Calculated properties

[LDA] ordered W0.5Mo0.5Se2 (P-6m2, hexagonal), neutral Se-on-Mo antisite, supercell size: 24 atoms, reference: pure elements (remark: doubtful: it includes the strain energy of another functional's geometry): formation energy E_f = 5.24 eV